Simulation summary

Compound, Space group, Case, Functional, Remark, Mean atomic volume [Å³/atom]
Ga4NP3, #156, under uniaxial strain of +1% in the [1-100] direction, LDA, -, 17.9
RbLi2CrO4, I-42m, spins ferromagnetic, PBEsol, -, 13.0
high-temperature BaSiO3, -, under biaxial strain of -2.4% in the (001) plane, PBEsol, -, 15.4
Rh8FeCo, #65, -, r2SCAN, -, 13.4
Ni2AgCu6Sn3, #44, under an applied pressure of 10 GPa, SevenNet-0 (machine-learned potential), -, 13.6
Ag6CdIn, #123, -, r²SCAN+SOC, -, 18.1
V2PdCu, #123, -, HSEsol, -, 12.7
Ti8N, #136, -, PET-OMat-S (machine-learned potential), -, 15.7
Mn5Co, Cmmm, -, LDA, doubtful, 10.0
double perovskite Ba2LuBiO6, -, -, PBEsol, -, 15.4
SrPd2AsP3, #44, under biaxial strain of -0.8% in the (010) plane, PET-OMat-S (machine-learned potential), -, 20.5
Na2SeCl2Br4, I4/m, -, HSE06, -, 29.1
TiAgZn6, P4/mmm, -, PET-MAD-S 1.6 (machine-learned potential), -, 14.8
VFeCoPt, #47, -, r2SCAN, doubtful, 12.8
GeSe2, #122, under an applied pressure of 8 GPa, PBEsol+D3(BJ)-ATM, -, 20.8
Al13C2, #166, -, PBEsol, -, 20.5